Within r²SCAN ΔSCF on r²SCAN+rVV10 geometries, a surface Ta atom (bonded to 3 N, and to 2 Cl of the adsorbate; level with the adsorbate-free surface's top heavy atom) beside reacted MoO2Cl2 (split into ClMo (on Ta), 2 × O (on Ta) and Cl (on Ta)) on bare θ-TaN(0001), ending in Ta (1.12 nm⁻² coverage) (remark: its lab check passed, but had no case like this; the surface is metastable, as it has a lower form; its calibration, in a metal, may not carry over; other products may be lower) is found to have a core-level Ta 4f7/2 binding energy (from the Fermi level, calibrated to one measured line) of 23.09 eV.
An H atom (neighbours Zn at 1.66 Å (which has 3 O), Zn at 1.67 Å (3 O); nearest O at 2.72 and 2.85 Å) at an O vacancy holding one H (charge 0; as H on metal; the missing O was bonded to 4 Zn; nearest metals Zn at 1.9 Å, Zn at 2.1 Å, Zn at 2.1 Å, Zn at 2.7 Å and Zn at 3.3 Å) in amorphous In-Zn oxide (In:Zn = 1:3) was studied in DFT-r2SCAN (remark: a learned potential made the glass; the structure isn't a minimum in HSE06; it may ionize in a larger cell; this form is never the stable one in HSE06), where its net s spin on the atom (in its PAW sphere) equals 0.002 electrons.
F_O in amorphous In-Ga-Zn-O (In:Ga:Zn = 2:2:1) (In–O bond distances of 2.05, 2.07 and 2.14 Å at this oxygen site before the defect is introduced) was studied in HISS (remark: a learned potential made the glass; not checked against measurements; one site in one model; one of its charges may have a lower form; includes a lasting rearrangement of the glass), where its transition level below conduction band (+1/-1) equals -0.71 eV.
Within transition-state theory on RPBE//r²SCAN+rVV10, the etch step (*O)3Si(CH3) + H2O(g) → (*O)2Si(CH3)(OH) + *OH (H2O breaking the Si-O back bond) on α-cristobalite SiO₂ cut along the (101) plane and hydroxylated to 4.9 Q³ Si–OH groups per nm² (computational cell spanning 1.63 nm² in the surface plane) (remark: r2SCAN+rVV10 missed its lab check on barriers) is found to have a log10 of the rate constant of crossing the barrier in s⁻¹ (from the adsorbed state, 25 °C) of -24.3, a log10 of the rate constant of crossing the barrier in s⁻¹ (from the adsorbed state, 250 °C) of -8.6 and a log10 of the rate constant of crossing the barrier in s⁻¹ (from the adsorbed state, 600 °C) of -0.2.
Within optB88-vdW//rev-vdW-DF2, Al(dmap)(CH3)2 adsorbed on Al/Cu-terminated θ-CuAl2(101) (dmap: 1-dimethylamino-2-propoxide) (remark: the same calculation in rev-vdW-DF2 missed its lab check) is found to have an adsorption energy (negative if bound) of -1.60 eV and a formation energy (against Al(s), CH4(g), H2O(g), NH3(g) and H2(g)) of 2.31 eV.
Within r²SCAN molecular dynamics, one impact of a neutral 25 eV Ar atom on amorphous HfO2 with 6.7 OH per nm² (incident along the normal, on a line that passes 1.81 Å from H 0.8 Å below the top and 1.95 Å from O 1.2 Å below the top, slab at 0 K, depths below the host's highest atom, negative above it) (remark: the total energy wasn't well conserved; one trajectory, not a mean; a learned potential made the glass) is found to have a kinetic energy of the projectile (at 37.6 fs) of 17.72 eV, a kinetic energy of the projectile (at 45.9 fs) of 11.22 eV, a kinetic energy of the projectile (at 53.4 fs) of 6.11 eV, a kinetic energy of the projectile (at 77.4 fs) of 9.99 eV, a kinetic energy of the projectile (at 113.4 fs) of 11.21 eV and a kinetic energy of the projectile (at 140.4 fs) of 10.75 eV.
O-vacancy defect near the interface of an amorphous SiO₂ film on amorphous InGaZnO₄ (distance from interface 2 into the amorphous SiO₂: 0.1 Å) was studied in DFT-r2SCAN (remark: one site in one model; a metastable level in HSE06; the same calculation in HSE06 missed its lab check), where its transition level above valence band of amorphous InGaZnO4 (+1/0) equals 0.47 eV.
Within r²SCAN on HSE06 geometries, a P dopant on a Ge site next to a Hf dopant on a Ge site in α-quartz germanium dioxide in P3₁21, no. 152 (charge 0, spin 1/2, about C1 symmetry, nucleus: Ge with 4 O at 1.73 to 1.75 Å, 3.2 Å from the atom with the most spin) (remark: this charge is never the stable one; the isotropic part lacks core polarization) is found to have an isotropic ⁷³Ge hyperfine coupling a of -37.2 MHz and an axial ⁷³Ge hyperfine coupling b (A∥ = a + 2b) of -1.11 MHz.
Ag on Zn's site next to Mg on Zn's site in wurtzite ZnO in P63mc (charge +1, spin 1, about C1 symmetry, nucleus: Zn with 4 O at 1.95 to 2.03 Å, 3.31 Å from the atom with the most spin) was studied in DFT-HSE06 (remark: the isotropic part lacks core polarization), where its isotropic ⁶⁷Zn hyperfine coupling a equals -5.20 MHz and its axial ⁶⁷Zn hyperfine coupling b (A∥ = a + 2b) equals -0.48 MHz.
Ta diffusion along the Σ13 (31-40)[0001] symmetric tilt grain boundary in hcp Ru was studied in DFT-PBEsol (remark: the same calculation in r2SCAN missed its lab check), where its energy of the substitutional Ta above the most stable state of Ta there equals 0.00 eV, its energy of the pair of substitutional Ta and a vacancy on Ru sites above the most stable state of Ta there equals 1.56 eV and its energy of the Ta interstitial or interstitialcy above the most stable state of Ta there equals 2.23 eV.
Within PBEsol ΔSCF on r²SCAN+rVV10 geometries, a C atom (bonded to H, N and C) of intact adsorbed pyrrole on hydroxylated monoclinic ZrO₂(-111) surface (4.5 bridging OH/nm²) (0.75 nm⁻² coverage) (remark: its lab check passed, but had no case like this) is found to have a core-level C 1s binding energy (from the vacuum level of the adsorbate-free surface, calibrated to one measured line) of 290.02 eV.
Within PBEsol ΔSCF on r²SCAN+rVV10 geometries, a Br atom (bonded to 3 Cu of the surface; one of 3 alike) of reacted SbBr3 (split into Sb (on Cu) and 3 × Br (on Cu)) on clean Cu(111) (1.14 nm⁻² coverage) (remark: its lab check passed, but had no case like this; other products may be lower) is found to have a core-level Br 3d5/2 binding energy (from the Fermi level, calibrated to one measured line) of 68.76 eV.
Within ωB97X-D3(BJ), the gas-phase ligand exchange MoH(O)2Cl + AlH3 → MoH2(O)2 + AlH2Cl is found to have a Mo-Cl distance (reacting bond in the first reactant) of 2.24 Å, a Mo-Cl Mayer bond order (reacting bond in the first reactant) of 1.00, a Hirshfeld charge on the Mo in the first reactant of 0.86 e, a Al-H distance (reacting bond in the second reactant) of 1.59 Å, a Al-H Mayer bond order (reacting bond in the second reactant) of 0.95 and a Hirshfeld charge on the Al in the second reactant of 0.49 e.
A surface Al atom (bonded to 5 O, and to Br of the adsorbate; 0.1 Å below the adsorbate-free surface's top heavy atom) beside reacted HBr (split into Br (on Al) and H (on O)) on bare α-Al2O3(1-102) (coverage 0.82 per nm²) was studied in HSE06 ΔSCF on r²SCAN+rVV10 geometries (remark: its lab check passed, but had no case like this; its calibration, in a metal, may not carry over; other products may be lower), where its core-level Al 2p3/2 binding energy (from the vacuum level of the adsorbate-free surface, calibrated to one measured line) equals 79.13 eV.
H₃O⁺-mediated Y–O bond hydrolysis in Y(OH)F(H₂O)–OY(OH)₂(H₂O) (Y₂O₃ cluster model) in aqueous solution (with 3 extra water molecules treated explicitly, 1 mol L⁻¹ etchant, via hydrolysis) was studied in PBE0-D3(BJ)/SMD//B3LYP-D4 (remark: this method missed its lab check; the metal has fewer neighbors than in many solids, so may react far more easily than its film; the metal may hold too few waters; ωB97M-V's barriers on metals are below measured ones; forms with a further bridge, which can be much lower, were left out), where its Gibbs energy barrier at 25 °C (largest rise from the reactants or any minimum reached first) equals 40.3 kJ/mol and its log10 of the Eyring rate per bond in s⁻¹ (25 °C, 1 mol/L of etchant) equals 5.7.
Within RPBE on r²SCAN geometries, an In dopant on a Mo site in orthorhombic Mo₂C (dimolybdenum carbide) in Pbcn, no. 60 (remark: not checked against measurements) is found to have a solution energy (against bulk In and bulk Mo) of 2.86 eV.